We ran PBEsol on K4IBrCl2F4 in Amm2, orthorhombic (-4.5% biaxial strain in (001), no Poisson relaxation) (remark: without LO-TO splitting) and found that its top optical phonon is 368 cm⁻¹.